Computed values

According to GGA-PBEsol, Mg2SnGeO6 (No. 146) has a highest Γ-point phonon frequency of the simulation cell of 692.8 cm^-1. At the GGA-PBE level, GeSiC (No. 12) shows a length of lattice vector a of 11.42 Å, a b-axis lattice constant of 3.436 Å, a unit-cell parameter c of 4.972 Å and a ∠(a, c) of the conventional cell of 115.6 °. According to r²SCAN, neutral interstitial copper in ordered Sn0.5Si0.5O2 (No. 20) (supercell size: 24 atoms) has a largest atomic shift in the host crystal of 0.197 Å. According to r²SCAN, the (010) surface of AuCu4Al5 (Cm) (8.2 Å film) has an average nearest-neighbor distance of 2.480 Å, a slab thickness between the outermost nuclei of 6.403 Å and a shortest interatomic distance d_min of 2.410 Å. According to GGA-PBEsol, a neutral vacancy on the sulfur sublattice (next to 1 Cd and 3 Hg) in ordered Cd0.5Hg0.5S (No. 8) (-2.4% biaxial strain in the (10-10) plane, 32-atom supercell) has a mean outward displacement of first-shell atoms from the defect site of -0.289 Å and a largest atomic shift in the host crystal of 0.733 Å. At the r²SCAN+D3(BJ) level, a neutral vacancy on the sulfur sublattice (next to 1 Ge and 2 Si) in SnSiGe2S4Se4 (No. 6) (supercell size: 24 atoms) shows a mean outward displacement of first-shell atoms from the defect site of 0.117 Å and a largest atomic shift in the host crystal of 0.473 Å. At the MACE-MPA-0+D3(BJ) (machine-learned potential) level, ZrTiN2Cl2 (No. 25) shows an average volume per atom of 18.3 Å^3/atom. At the GGA-PBE level, HfTiSi2O8 (No. 44) shows an effective mass of electrons of 2.02 m_e. At the GGA-PBE level, a (001) slab of LiH (No. 225) (thickness t = 22.1 Å) shows an IP of 4.10 eV. According to DFT-LDA, a (100) slab of IrCuAl4 (No. 97) (thickness t = 6.1 Å) has a DOS near EF (about ±0.2 eV) of 0.399 states/eV per atom. At the MACE-MPA-0 (machine-learned potential) level, PtCu5 (Cmmm) shows a Hill shear modulus of 53.28 GPa, a Young's modulus (Voigt–Reuss–Hill average) of 142.6 GPa, a ν_VRH of 0.339, a vL (polycrystal) of 4.420 km/s, a S-wave velocity of the polycrystalline material of 2.183 km/s and a Debye temperature ΘD from the average sound velocity of 312.8 K. At the GGA-PBE level, a neutral O vacancy (site 8 of 8) in MgZnO2 (P3m1) (48-atom cell) shows a theoretical widest band gap in the vicinity of the Fermi level of 1.496 eV and a theoretical electronic gap between occupied and empty levels of 1.496 eV. Experimentally, Mg0.5Zn0.5O (alloy) has a band gap of 4.5 eV (film, metastable solid solution).